Relaxed structures from a DFT study of AlH(CH3) adsorbed on Al/Ni-terminated NiAl(110) precovered with 7.5 CH3 per nm²

They can include metastable forms and reference structures, such as a clean host or a free molecule. Learned potentials proposed many of the starting structures, and made any amorphous part.

A slab (Al33C8H25Ni32), relaxed in rev-vdW-DF2 with the first 32 atoms held:
98
Lattice="9.9787 0 0 -3.3262 9.408 0 0 0 22.5" pbc="T T F"
Ni 0 0 6
Al 2.495 0 6
Ni 4.989 0 6
Al 7.484 0 6
Al -0.832 2.352 6
Ni 1.663 2.352 6
Al 4.158 2.352 6
Ni 6.652 2.352 6
Ni -1.663 4.704 6
Al 0.832 4.704 6
Ni 3.326 4.704 6
Al 5.821 4.704 6
Al -2.495 7.056 6
Ni 0 7.056 6
Al 2.495 7.056 6
Ni 4.989 7.056 6
Al 0.832 1.176 8.037
Ni 3.326 1.176 8.037
Al 5.821 1.176 8.037
Ni 8.316 1.176 8.037
Ni 0 3.528 8.037
Al 2.495 3.528 8.037
Ni 4.989 3.528 8.037
Al 7.484 3.528 8.037
Al -0.832 5.88 8.037
Ni 1.663 5.88 8.037
Al 4.158 5.88 8.037
Ni 6.653 5.88 8.037
Ni -1.663 8.232 8.037
Al 0.832 8.232 8.037
Ni 3.326 8.232 8.037
Al 5.821 8.232 8.037
Al 2.492 0 9.965
Al 9.129 2.361 9.968
Al 5.797 4.72 9.97
Al 2.473 7.047 9.986
Al 7.487 0.03 10.067
Ni 5.017 0.051 10.062
Ni 1.665 2.392 10.107
Al 4.146 2.369 10.105
Ni 6.614 2.35 10.105
Ni -1.668 4.743 10.119
Al 0.811 4.7 10.086
Ni 3.28 4.693 10.127
Ni -0.034 7.004 10.123
Ni 4.993 7.095 10.075
Al 7.469 7.067 10.117
Ni 6.623 9.392 10.089
Ni 3.297 1.085 11.927
Ni 8.382 1.22 11.942
Ni -0.04 3.411 11.941
Ni 6.596 5.771 11.948
Ni 3.304 8.204 11.922
Ni -1.565 8.303 11.947
Al 0.854 1.148 12.007
Al 7.513 3.5 12.024
Ni 5.071 3.608 11.951
Ni 1.679 5.886 12.03
Al 4.17 5.906 12.026
Al 0.869 8.248 11.955
Al 5.814 1.151 12.401
Al 2.495 3.522 12.364
Al -0.843 5.901 12.385
Al 5.789 8.238 12.373
H 1.519 5.669 13.546
C 2.009 0.318 13.629
C 5.369 5.023 13.646
C 8.667 2.716 13.665
Al 2.478 7.205 13.878
H 2.982 0.718 13.977
H 8.601 1.666 14.015
H -0.33 3.109 14.007
H 5.293 3.967 13.984
H 6.337 5.414 14.017
H -1.368 8.676 13.985
H 1.245 0.858 14.225
H 7.916 3.268 14.266
H 4.607 5.557 14.25
C 5.811 1.248 14.446
C 2.604 3.35 14.4
C -0.967 5.921 14.429
C 5.94 8.222 14.414
H 4.931 0.72 14.85
H 6.704 0.733 14.836
H 3.361 2.636 14.752
H 1.634 3.049 14.829
H 2.844 4.331 14.834
H -0.311 5.143 14.85
H -0.588 6.889 14.798
H 6.851 7.729 14.782
H 5.922 9.243 14.828
H 5.801 2.263 14.873
H -1.969 5.787 14.863
H 5.081 7.696 14.854
C 2.523 7.224 15.842
H 3.001 6.316 16.245
H 1.491 7.244 16.23
H 3.056 8.099 16.239

A slab (Al33C8H25Ni32), relaxed in rev-vdW-DF2 with the first 32 atoms held:
98
Lattice="9.9787 0 0 -3.3262 9.408 0 0 0 22.5" pbc="T T F"
Ni 0 0 6
Al 2.495 0 6
Ni 4.989 0 6
Al 7.484 0 6
Al -0.832 2.352 6
Ni 1.663 2.352 6
Al 4.158 2.352 6
Ni 6.652 2.352 6
Ni -1.663 4.704 6
Al 0.832 4.704 6
Ni 3.326 4.704 6
Al 5.821 4.704 6
Al -2.495 7.056 6
Ni 0 7.056 6
Al 2.495 7.056 6
Ni 4.989 7.056 6
Al 0.832 1.176 8.037
Ni 3.326 1.176 8.037
Al 5.821 1.176 8.037
Ni 8.316 1.176 8.037
Ni 0 3.528 8.037
Al 2.495 3.528 8.037
Ni 4.989 3.528 8.037
Al 7.484 3.528 8.037
Al -0.832 5.88 8.037
Ni 1.663 5.88 8.037
Al 4.158 5.88 8.037
Ni 6.653 5.88 8.037
Ni -1.663 8.232 8.037
Al 0.832 8.232 8.037
Ni 3.326 8.232 8.037
Al 5.821 8.232 8.037
Al 2.488 0.004 9.974
Al 9.134 2.361 9.964
Al 5.82 4.705 9.976
Al 2.491 7.059 9.954
Ni 4.996 0.015 10.12
Al 7.487 0.019 10.074
Ni 6.615 2.327 10.11
Ni 1.672 2.389 10.087
Al 4.155 2.359 10.103
Ni -1.652 4.748 10.11
Al 0.815 4.694 10.073
Ni 3.322 4.689 10.072
Ni -0.012 7.045 10.12
Ni 5.001 7.065 10.072
Al 7.477 7.057 10.103
Ni 6.62 9.388 10.087
Ni 3.285 1.113 11.926
Ni 8.404 1.23 11.934
Ni -0.022 3.427 11.934
Ni 1.758 5.91 11.887
Ni 3.328 8.131 11.888
Ni -1.619 8.292 11.926
Al 0.858 1.157 12.001
Al 7.527 3.497 12.012
Ni 5.084 3.596 11.953
Ni 6.619 5.768 11.953
Al 4.166 5.874 12.064
Al 0.831 8.232 12.089
Al 5.838 1.122 12.362
Al 2.485 3.554 12.355
Al -0.775 5.882 12.361
Al 5.793 8.233 12.355
C 1.977 0.365 13.629
C 8.674 2.686 13.65
C 5.387 5.011 13.658
H 0.887 8.192 13.845
Al 2.307 7.186 13.898
H 2.96 0.755 13.964
H 8.615 1.635 14
H -0.332 3.092 14
H 5.33 3.957 14.005
H 6.362 5.414 14.005
H -1.391 8.716 13.964
H 1.226 0.897 14.246
H 7.912 3.226 14.247
H 4.633 5.544 14.269
C 5.837 1.213 14.409
C 2.549 3.442 14.396
C -0.865 5.853 14.408
C 5.917 8.211 14.397
H 6.682 0.627 14.806
H 4.912 0.78 14.819
H 5.927 2.233 14.815
H 3.379 2.819 14.766
H 1.615 3.031 14.81
H 2.666 4.447 14.826
H -0.033 5.249 14.807
H -1.797 5.43 14.813
H -0.763 6.869 14.819
H 6.774 7.629 14.769
H 5.003 7.774 14.825
H 6.001 9.229 14.81
C 2.604 6.969 15.832
H 3.489 6.373 16.101
H 1.722 6.486 16.281
H 2.713 7.963 16.295

A slab (Al33C8H25Ni32), relaxed in rev-vdW-DF2 with the first 32 atoms held:
98
Lattice="9.9787 0 0 -3.3262 9.408 0 0 0 22.5" pbc="T T F"
Ni 0 0 6
Al 2.495 0 6
Ni 4.989 0 6
Al 7.484 0 6
Al -0.832 2.352 6
Ni 1.663 2.352 6
Al 4.158 2.352 6
Ni 6.652 2.352 6
Ni -1.663 4.704 6
Al 0.832 4.704 6
Ni 3.326 4.704 6
Al 5.821 4.704 6
Al -2.495 7.056 6
Ni 0 7.056 6
Al 2.495 7.056 6
Ni 4.989 7.056 6
Al 0.832 1.176 8.037
Ni 3.326 1.176 8.037
Al 5.821 1.176 8.037
Ni 8.316 1.176 8.037
Ni 0 3.528 8.037
Al 2.495 3.528 8.037
Ni 4.989 3.528 8.037
Al 7.484 3.528 8.037
Al -0.832 5.88 8.037
Ni 1.663 5.88 8.037
Al 4.158 5.88 8.037
Ni 6.653 5.88 8.037
Ni -1.663 8.232 8.037
Al 0.832 8.232 8.037
Ni 3.326 8.232 8.037
Al 5.821 8.232 8.037
Al -0.817 2.338 9.968
Al 5.822 4.701 9.964
Al 2.494 7.032 9.986
Al -0.808 9.39 9.97
Ni 5.026 0.016 10.075
Al 7.512 0.013 10.067
Al 4.174 2.341 10.117
Ni 6.648 2.319 10.089
Ni 1.703 2.36 10.119
Ni -1.626 4.719 10.107
Al 0.835 4.683 10.086
Ni 3.29 4.654 10.123
Al -2.474 7.05 10.105
Ni 0.006 7.009 10.128
Ni 5.029 7.099 10.061
Ni 6.664 9.371 10.105
Ni 3.243 1.085 11.949
Ni 8.336 1.252 11.942
Ni -0.095 3.451 11.942
Ni 5.026 3.643 11.947
Ni 6.578 5.82 11.927
Ni 3.308 8.201 11.922
Al 0.797 1.193 12.024
Al 7.451 3.538 12.007
Ni 1.665 5.895 12.03
Al 4.162 5.92 11.954
Ni -1.613 8.336 11.952
Al 0.854 8.251 12.026
Al 5.839 1.147 12.373
Al 2.52 3.523 12.385
Al -0.836 5.878 12.365
Al 5.801 8.216 12.4
H 1.513 5.673 13.546
C 6.284 4.351 13.629
C -0.378 9.087 13.646
C -0.326 2.021 13.666
Al 2.644 7.088 13.878
H 2.994 0.721 14.019
H 8.685 1.608 14.015
H -0.283 3.077 14.007
H 5.311 3.953 13.985
H 6.337 5.401 13.977
H -1.349 8.663 13.984
H 7.048 3.812 14.225
H 0.379 8.546 14.25
H 0.446 1.497 14.268
C 5.774 1.283 14.414
C 2.583 3.413 14.429
C -1.035 5.923 14.401
C 5.895 8.248 14.445
H 6.745 1.603 14.829
H 5.008 1.98 14.784
H 3.37 4.093 14.796
H -0.995 4.908 14.83
H -1.962 6.397 14.753
H -0.19 6.477 14.835
H 5.11 8.915 14.835
H 5.561 0.297 14.853
H 2.791 2.424 14.863
H 1.632 3.775 14.851
H 5.694 7.241 14.85
H 6.854 8.581 14.872
C 2.656 7.133 15.842
H 3.051 6.178 16.224
H 3.283 7.945 16.237
H 1.64 7.249 16.252

A slab (Al32C7H21Ni32), relaxed in rev-vdW-DF2 with the first 32 atoms held:
92
Lattice="9.9787 0 0 -3.3262 9.408 0 0 0 22.5" pbc="T T F"
Ni 0 0 6
Al 2.495 0 6
Ni 4.989 0 6
Al 7.484 0 6
Al -0.832 2.352 6
Ni 1.663 2.352 6
Al 4.158 2.352 6
Ni 6.652 2.352 6
Ni -1.663 4.704 6
Al 0.832 4.704 6
Ni 3.326 4.704 6
Al 5.821 4.704 6
Al -2.495 7.056 6
Ni 0 7.056 6
Al 2.495 7.056 6
Ni 4.989 7.056 6
Al 0.832 1.176 8.037
Ni 3.326 1.176 8.037
Al 5.821 1.176 8.037
Ni 8.316 1.176 8.037
Ni 0 3.528 8.037
Al 2.495 3.528 8.037
Ni 4.989 3.528 8.037
Al 7.484 3.528 8.037
Al -0.832 5.88 8.037
Ni 1.663 5.88 8.037
Al 4.158 5.88 8.037
Ni 6.653 5.88 8.037
Ni -1.663 8.232 8.037
Al 0.832 8.232 8.037
Ni 3.326 8.232 8.037
Al 5.821 8.232 8.037
Al -0.814 2.34 9.963
Al 5.828 4.699 9.971
Al 2.5 7.052 9.969
Al -0.819 9.399 9.974
Ni 4.999 0.019 10.079
Al 7.502 0.001 10.078
Al 4.172 2.346 10.12
Ni 6.651 2.317 10.09
Ni 1.703 2.367 10.104
Ni -1.63 4.717 10.09
Al 0.837 4.687 10.078
Ni 3.33 4.666 10.074
Al -2.485 7.045 10.119
Ni -0.015 7.041 10.079
Ni 5.026 7.065 10.074
Ni 6.651 9.365 10.103
Ni 8.346 1.278 11.932
Ni -0.086 3.465 11.932
Ni 1.687 5.951 11.891
Ni 3.267 8.186 11.891
Ni 3.236 1.092 11.954
Al 0.8 1.198 12.013
Al 7.455 3.549 12.002
Ni 5.023 3.656 11.954
Ni 6.544 5.807 11.954
Al 4.08 5.935 12.036
Ni -1.615 8.344 11.955
Al 0.858 8.213 12.076
Al 5.819 1.173 12.299
Al 2.506 3.554 12.33
Al -0.829 5.882 12.299
Al 5.801 8.213 12.331
C -0.332 2 13.657
C 6.321 4.35 13.655
C -0.376 9.086 13.661
H 3.008 0.728 14.019
H 8.68 1.591 14.013
H -0.269 3.049 14.011
H 5.362 3.937 14.03
H 6.391 5.392 14.028
H -1.347 8.68 14.018
H 0.438 1.458 14.244
H 7.103 3.798 14.216
H 0.392 8.542 14.248
C 5.841 1.119 14.343
C -0.771 5.88 14.344
C 2.48 3.643 14.372
C 5.706 8.21 14.372
H 5.841 0.076 14.696
H 1.632 4.252 14.722
H 0.214 6.225 14.697
H 4.843 8.798 14.722
H 4.963 1.629 14.769
H 6.738 1.6 14.762
H 2.406 2.65 14.844
H 3.397 4.121 14.75
H -0.927 4.874 14.763
H -1.543 6.54 14.77
H 5.573 7.185 14.753
H 6.613 8.622 14.844
